According to EAM (force field), WAl5 [R32] (+1.2% uniaxial strain along [1-100]) (remark: doubtful: it relaxed to a cell whose proportions differ from the given one's by over 8%; without LO-TO splitting) has a highest optical phonon frequency at Γ of 274 cm-1.

At the r2SCAN level, intermetallic WMoRu₃Ir₃ [Amm2, #38] shows a volume of 14 Å³ per atom.

When unstrained S (Fddd) is measured, the band gap is 2.65 eV (direct). According to LDA, S [P3221] (+1.5% uniaxial strain along [0001]) (remark: doubtful: it relaxed to a cell whose proportions differ from the given one's by over 8%) has a theoretical VBM–CBM gap of 1.4 eV.

At the PET-OMAD-S (machine-learned potential) level, SrMgCu2Si2 [P-3m1] shows a ΔEf of -0.3 eV per atom.